DFT results

When a free-standing (111) film of 8 cation layers cut from polar orthorhombic (Pca21) Hf0.5Zr0.5O2 (polar axis c, Hf and Zr in alternate planes, with 4 H2O taken up on each face per 45 Å² cell) is calculated with r²SCAN on r²SCAN+rVV10 geometries (remark: not checked against measurements; some molecules are loosely bound and turn easily; sensitive to the arrangement of H), the vacuum level difference between the polar faces (positive minus negative) is -4.34 eV.
We ran HSE06 on r²SCAN+rVV10 geometries on an unsupported (101) nanosheet comprising 8 cationic layers of orthorhombic Pca21-HfO2 (polar c axis, -1.5% in-plane biaxial strain, 1 OH⁻ on the P+ face and 1 H⁺ on the P− face per 35 Å²) (remark: not checked against measurements; sensitive to the arrangement of H) and found that its vacuum level difference between the polar faces (positive minus negative) is 0.20 eV.
When an unsupported (111) nanosheet comprising 5 cationic layers of orthorhombic Pca21-ZrO2 (c-axis polarization, 46 Å² cell, 4 H2O added to each surface, 1 H⁺ relocated from the positively poled to the negatively poled surface) is calculated with LDA on r²SCAN+rVV10 geometries (remark: not checked against measurements; some molecules are loosely bound and turn easily; sensitive to the arrangement of H), the vacuum level difference between the polar faces (positive minus negative) is 0.82 eV.